First-principles data

HfO2 (Pca21), interstitial O next to interstitial O, charge -1, spin 1/2, about C1 symmetry, nucleus: O with 1 O at 1.43 Å and 3 Hf at 2.08 to 2.69 Å, part of the defect, 3.0 Å from the atom with the most spin | PBEsol on HSE06 geometries (remark: this charge is never the stable one; the electron may be partly the host's own) | ¹⁷O Fermi contact term: -0.36 MHz | electron–nuclear dipolar coupling constant T for ¹⁷O (A∥ = A_iso + 2T): -0.61 MHz | C_Q(¹⁷O): -16.6 MHz | spin-up minus spin-down electron count in the atom's Voronoi cell: 0.002 electrons